First-principles data

Crystal  Symmetry  Case  Functional  Mean distance to the nearest neighbour [Å]  Height between the outermost atoms [Å]  Lattice constant a [Å]
BiGaSnTe  R3m, rhombohedral  atomically thin sheet, 1 layer  r2SCAN+D3(BJ)  2.703  5.220  4.280